* substitutional Ni on the Co site at the CoSi2(001)/Si(001) interface (7-fold model), 1.69×10¹⁴ cm⁻²: r²SCAN (remark: the contact is strongly strained; an idealized interface; this method failed its lab check) energy relative to the main interface site (as an interstitial, in the interior of Si) 2.36 eV, energy relative to the main interface site (in place of Co, in the first atomic layer of CoSi2) 0.00 eV, energy relative to the main interface site (in place of Co, in the third atomic layer of CoSi2) 0.15 eV, energy relative to the main interface site (in place of Co, in the interior of CoSi2) 0.18 eV
* Ge substituting for Si at the TaSi2(10-10)/Si(001) interface, 1.12×10¹⁴ cm⁻²: HSE (remark: the contact is strongly strained; an idealized interface; the same calculation in r2SCAN failed its lab check) energy relative to the main interface site (in place of Si, in the interior of Si) 0.06 eV, energy relative to the main interface site (in place of Si, in the third atomic layer of Si) 0.04 eV, energy relative to the main interface site (in place of Si, in the second atomic layer of Si) 0.00 eV, energy relative to the main interface site (in place of Si, in the first atomic layer of Si) 0.04 eV, energy relative to the main interface site (in place of Si, in the interior of TaSi2) 0.60 eV
* F as an interstitial at the interface of GaAs on Ge(110), 1.46×10¹⁴ per cm²: HSE energy relative to the main interface site (as an interstitial, in the interior of Ge) 0.27 eV, energy relative to the main interface site (as an interstitial, in the interface) 0.00 eV, energy relative to the main interface site (as an interstitial, in the interior of GaAs) 0.15 eV
* F as an interstitial at the interface of NiSi(001) on Si(001), 1.12×10¹⁴ per cm²: r²SCAN (remark: another sort of site lies lower; a nearly equal site gives another shift; the contact is strongly strained; an idealized interface; this method failed its lab check) energy relative to the main interface site (as an interstitial, in the interior of Si) 2.06 eV, energy relative to the main interface site (as an interstitial, in the interface) 0.00 eV, energy relative to the main interface site (in place of Ni, in the interior of NiSi) 3.10 eV, energy relative to the main interface site (as an interstitial, in the interior of NiSi) 3.46 eV
* S substituting for Si at the TiSi(111)/Si(001) interface, 1.12×10¹⁴ cm⁻²: HSE (remark: a lone dopant may differ; an idealized interface; the same calculation in r2SCAN failed its lab check) energy relative to the main interface site (in place of Si, in the interior of Si) 1.89 eV, energy relative to the main interface site (in place of Si, in the third atomic layer of Si) 1.06 eV, energy relative to the main interface site (in place of Si, in the second atomic layer of TiSi) 0.00 eV, energy relative to the main interface site (in place of Si, in the interior of TiSi) 1.17 eV
* substitutional Sb on the Si site at the GaP/Si(001) interface, 1.69×10¹⁴ cm⁻²: HSE energy relative to the main interface site (in place of Si, in the interior of Si) -0.02 eV, energy relative to the main interface site (in place of Si, in the third atomic layer of Si) 0.04 eV, energy relative to the main interface site (in place of Si, in the second atomic layer of Si) 0.00 eV
* C in place of Ge at the interface of GeO2 on Ge(001), 1.55×10¹⁴ per cm²: HSE (remark: energies inside the oxide are probably several eV too high; an idealized interface; this method failed its lab check) energy relative to the main interface site (in place of Ge, in the interior of Ge) 0.78 eV, energy relative to the main interface site (in place of Ge, in the second atomic layer of Ge) 0.00 eV, energy relative to the main interface site (in place of Ge, in the interior of GeO2) 0.55 eV
* Sn_Si at the β-Si3N4/Si(111) interface, 1.95×10¹⁴ cm⁻²: r²SCAN (remark: a nearly equal site gives another shift; an idealized interface; this method failed its lab check) energy relative to the main interface site (in place of Si, in the interior of Si) 0.43 eV, energy relative to the main interface site (in place of Si, in the sixth atomic layer of Si) 0.35 eV, energy relative to the main interface site (in place of Si, in the third atomic layer of Si) 0.00 eV, energy relative to the main interface site (in place of Si, in the second atomic layer of Si) 0.39 eV, energy relative to the main interface site (in place of Si, in the first atomic layer of Si) 0.09 eV, energy relative to the main interface site (in place of Si, in the interior of β-Si3N4) 3.76 eV